Simulation summary

Sn2PtTi6 in P-62m by PBEsol+DMFT -> largest paramagnetic-state d-shell local moment at long times 0.239 μ_B, largest instantaneous d-shell moment m_inst 1.697 μ_B, m*/m_band 1.259
PtAgNaF6 in P312 by rev-vdW-DF2 (remark: doubtful) -> conduction-band effective mass 3.42 m₀
CuRbTe in P-6m2 by TASK -> hole effective mass m_h* harmonically averaged over directions 0.293 m₀
Zn2ScMg in Fm-3m by DFT (PBEsol) -> EPC constant λ 0.254, electron mean free path (EMFP) at 300 K 12.65 nm
Ag2SrTe2 in P-3m1 by vdW-DF3-opt2 (remark: doubtful: the cell is unstable against strain in DFT) -> elastic stiffness c11 64.29 GPa, elastic stiffness c12 37.88 GPa, elastic stiffness c13 33.03 GPa, elastic stiffness c33 64.79 GPa, elastic stiffness c44 -14.25 GPa
ScAlN2 in P4/mmm, at 6 GPa by r2SCAN meta-GGA (remark: without LO-TO splitting) -> maximum zone-center phonon frequency (no LO-TO splitting) 678 cm⁻¹
Y3AuCu2 in P4/mmm by r2SCAN meta-GGA -> ab-plane electron-phonon resistivity at 300 K 23.88 μΩ cm, c-axis resistivity due to electron-phonon scattering at 300 K 30.12 μΩ cm, EPC constant λ 0.478, electron mean free path (EMFP) at 300 K 5.302 nm
SnInSb in P3m1, -0.75% uniaxial strain parallel to [0001] by DFT (PBEsol) (remark: without LO-TO splitting) -> maximum zone-center phonon frequency (no LO-TO splitting) 121 cm⁻¹
AlK3P2 in Ibam by DSH -> calculated direct band gap 2.049 eV
ScHf4Ti in Amm2 by DFT (PBEsol) -> E_f 0.01 eV atom⁻¹
MnPd2In in Fm-3m, at 5 GPa by DFT-LDA -> cell volume per atom 14.7 Å^3/atom
ZnBeTe2 in Cm by B1WC -> calculated bandgap 2.83 eV